Computed values

gaseous Ni(acnac)2 (acnac: 4-methylamino-3-penten-2-onato) was studied in ωB97M-V//PBE0-D3(BJ) (remark: a ground state's spin is unsure), where its energy of the singlet relative to the triplet equals 3.1 kJ/mol.
Within TASK on r²SCAN+rVV10 geometries, a short-circuited TiN(111)/Hf0.5Zr0.5O2(001)/TiN(111) capacitor with a polar Pca2_1 film and Ti-terminated electrodes (single-domain ordered-alloy slab with 6 cation planes, rock-salt-structured TiN strained to match it, abrupt contacts, P = 0 for cubic fluorite) (remark: the same calculation in r2SCAN+rVV10 missed its lab check; the film is so thin that its interfaces distort its middle; includes any change in the interface's bonding) is found to have a change in the electron barrier on polarization switching (pointing away from the electrode minus toward it) of 0.42 eV.